Simulation summary

Task: estimate the LC-ωPBE result for an unsaturated Si bond (backing atoms Ge, Ge, Si) in the vicinity of the boundary between HfO2/SiO2 and Si0.75Ge0.25(001) constrained to the Si in-plane lattice parameter (0.6 Å into the Si0.75Ge0.25 from interface 4, the lower (001) face of Si0.75Ge0.25 against SiO2, total charge 0, reaction: Si• + HCl → Si-Cl + H) (remark: one path at one site in one model; a route with other bond changes is lower; the released atom ends up bonded, not free; not checked against measurements).
Answer: E_a (forward) 0.99 eV and backward barrier 1.23 eV